When the nonpolar orthorhombic Pbcn polymorph of HfO2 at cation fractions of 9.38% Al and 9.38% V (unstressed, disorder represented by a single Hf26Al3V3O64 quasirandom cell) is calculated with r2SCAN meta-GGA (remark: not checked against measurements), the min(apc, bpc, cpc) is 4.830 angstrom, the intermediate pseudocubic lattice parameter is 5.128 angstrom and the longest pseudocubic lattice constant is 5.680 angstrom.
When diffusion of interstitial Nb in Hf1 N1 in Fm-3m, #225 is calculated with PBEsol on r2SCAN geometries (remark: not checked against measurements), the 3D migration barrier is 1.42 eV and the solution energy at the highest saddle point, relative to bulk Nb is 12.73 eV.
We ran PBEsol at r2SCAN's lattice on the B_{Si}–Mg_{Si} center in 4H-SiC in P63mc, #186 (4H polytype, charge -2, C1 symmetry, local vibrational mode: the highest of 3, mostly of atoms other than the defect's B, in a phonon gap) (remark: its lab check passed, but had no case like this) and found that its wave number within the harmonic approximation is 706 cm^-1.
When the reaction Ni(CH2CHCH2)2* → Ni(CH2CHCH2)* + CH2CHCH2* on Ni-terminated δ-Ni2Si(100) (axes b < a < c) precovered with 13.4 Si per nm² (1.05 nm² of surface per periodic cell) is calculated with r2SCAN+rVV10//rev-vdW-DF2 (remark: the same calculation in rev-vdW-DF2 missed its lab check on clean surfaces' barriers; the surface itself rearranges), the activation energy (Ea) relative to the adsorbed reactant state is 0.48 eV and the ETS − E(gas-phase reactant) is -3.03 eV.
We ran DFT (PBEsol) on the polar Pca2₁ phase of ZrO2 with 12.5 cat.% Sc and compensating vacancies on 3.12% of O sites ((001) thin film under 0% epitaxial strain, equal biaxial, one Zr28Sc4O62 SQS supercell, single-domain, Cartesian 1 along the longest lattice vector of the polar cell, 3 along +P with fluorite as the zero of polarization) (remark: not checked against measurements) and found that its stiffness tensor element c11 is 306 GPa, its stiffness tensor element c22 is 373 GPa, its stiffness tensor element c33 is 384 GPa, its stiffness tensor element c23 is 130 GPa, its stiffness tensor element c13 is 105 GPa and its stiffness tensor element c12 is 136 GPa.
We ran LC-ωPBE-D3(BJ)/SMD//B3LYP-D4 on SiF3–NHBH2 + H2O (aqueous Si–N cleavage, SiBN cluster model) (associative pathway in pure water, 3 extra explicit H2O) (remark: this method missed its lab check; in ωB97M-V/SMD it lies below a neighboring minimum, so is no barrier from that side) and found that its ΔG‡ for Si-N bond cleavage via TS3 measured from the separated reactants at 25 °C is 13.6 kJ mol⁻¹.
When an O atom (neighbours Ga at 1.83 Å (which has 4 O), In at 2.08 Å (6 O), In at 2.12 Å (5 O); 2.74 Å from the defect) at interstitial H (charge -1; as H on metal; nearest metals Zn at 1.6 Å, In at 2.4 Å, Ga at 2.9 Å, In at 3.0 Å and In at 3.0 Å) in amorphous In-Ga-Zn oxide (In:Ga:Zn = 4:1:1) is calculated with LAK on r2SCAN geometries (remark: such values missed their lab check; a learned potential made the glass; usually not the lowest form at this charge), the ¹⁷O quadrupole coupling C_Q (eQV_zz/h) is 5.00 MHz and the quadrupolar asymmetry parameter ηQ is 0.74.
When the Ga_{Mg}–V_{Mg} center in periclase (MgO) (charge 0, spin 1/2, about Cs symmetry, nucleus: O with 5 Mg at 2.13 to 2.23 Å, with the most spin) is calculated with DD-PBE0 on HSE06 geometries (remark: HSE06, which gave the structure, may spread the hole too far), the isotropic hyperfine parameter a for ¹⁷O is -53.3 MHz, the ¹⁷O anisotropic hfi parameter (A∥ − a)/2 is -124 MHz, the ¹⁷O quadrupolar coupling constant CQ is -15.8 MHz and the spin-up minus spin-down electron count in the atom's Voronoi cell is 0.846 electrons.
We ran r2SCAN meta-GGA on the polar Pca2₁ phase of HfO2 with 12.5 cat.% Pr and compensating vacancies on 3.12% of O sites (no applied stress, one quasirandom Hf28Pr4O62 supercell, single-domain homogeneous reversal, Pbcm-mediated, O crossing from one side of the cation planes to the other) (remark: not checked against measurements; the polar phase is strongly distorted; includes an atom's hop to another site) and found that its switching barrier Eb is 194.7 meV per formula unit, its ΔE(reversed − initial), same dopant site occupancy is 24.6 meV per formula unit and its spontaneous polarisation along c, taken as half the switched charge is 74.9 μC cm⁻².
When the bond scission of adsorbed CHC(O)CCHCO that gives CHC(O)CCHC* and O* on iridium (100) is calculated with rev-vdW-DF2 (remark: this method missed its lab check), the activation energy (Ea) relative to the adsorbed reactant state is 1.09 eV.
When the gas-phase protolysis Rh(EtCp)(chd) + HBr → Rh(chd)Br + EtCpH (EtCpH: 1-ethylcyclopentadiene, chd: 1,3-cyclohexadiene) is calculated with ωB97M-V//ωB97X-D3(BJ) (remark: this method missed its lab check on activation energies; the saddle lies below the separated products), the activation enthalpy at 298 K relative to the separated reactants on the singlet surface is 62.4 kJ mol⁻¹.
When a Ga atom (bonded to 4 O; 3.19 Å from the defect) at an O vacancy holding two H (charge +2; as one H on metal and a hydroxyl; the missing O was bonded to 2 In and 1 Ga; nearest metals Ga at 1.9 Å, In at 2.7 Å, Ga at 3.0 Å, Ga at 3.2 Å and In at 3.4 Å) in amorphous In-Ga oxide (In:Ga = 1:2) is calculated with LAK on r2SCAN geometries (remark: such values missed their lab check; a learned potential made the glass), the C_Q(⁷¹Ga) is 13.4 MHz.
We ran rev-vdW-DF2 on Ni(CH3C(O)CHC(CH2)O)(acac) adsorbed on Ni/Si-terminated NiSi(010) (axes b < a < c) (acac: acetylacetonate) (remark: this method missed its lab check) and found that its ΔE_form (ref. Ni(s), CH4(g), H2O(g), H2(g)) is 7.32 eV.
We ran B3LYP-D4/C-PCM with no outer waters on aqueous [Ni(C6H18N4)(H2O)2]²⁺ (octahedral, triplet, ligand bound by 4 amine N; ligand, in any protonation state: triethylenetetramine) and found that its bond distance between the nickel centre and the ligand's amine N atom is 2.113 angstrom and its Ni–O(water) bond distance is 2.177 angstrom.
We ran RPBE on rescaled rev-vdW-DF2 geometries on the Pd_Al defect in the topmost plane of the Al-terminated (110) surface of Al3Ti (remark: the same calculation in rev-vdW-DF2 missed its lab check on pure metals) and found that its substitutional formation energy E_form (Pd supplied by solid palladium, Al removed to solid aluminum) is -0.46 eV and its segregation energy E_seg with respect to the same type of site at a depth of 5.4 Å (negative if this site is favoured) is -0.25 eV.
We ran r2SCAN on HSE06 geometries on the point defect Mn_{Al} in 2H-AlN (charge +1, spin 3/2, about Cs symmetry, nucleus: Mn with 4 N at 1.87 to 1.90 Å, part of the defect and with the most spin) and found that its spin-up minus spin-down electron count in the atom's Voronoi cell is 2.844 electrons.